Computed values

formula; case; theory; remark; TS imaginary frequency (lower bound) [cm^-1]
low quartz SiO2(10-10) with 7.6 vicinal silanols per square nanometre; etch step (*O)3Si(OH) + HF(g) + H2O(g) → (*O)2SiF(OH) + *OH + H2O(g) (HF breaking the Si-O back bond, with H2O as the proton's relay), simulation box with 1.31 nm² in-plane area; r2SCAN+rVV10; so low a frequency is only rough; 135
H-covered Si0.5Ge0.5(100) surface (2×1, 1 H on each dimer atom); "etch step (*Si)SiH3 → *SiH + SiH2(g) (SiH2 leaving; once the site has reacted with 2 H2), reacting Si with initial Si–H 1.48, 1.48, 1.49 Å and Si–Si 2.35 Å, 1.48 Å and 2.35 Å bonds cleaved, 1.22 nm² supercell"; r2SCAN+rVV10; "one random arrangement of the alloy; the saddle covers only part of the step; so low a frequency is only rough"; 163
H-Si(100) surface (2×1, 1 H on each dimer atom); etch step (*Si)2(*SiH)Si• + BCl3(g) → (*Si)2(*SiH)SiCl + BCl2(g) (the dangling bond taking Cl from BCl3), simulation box with 1.18 nm² in-plane area; r2SCAN+rVV10; so low a frequency is only rough; 104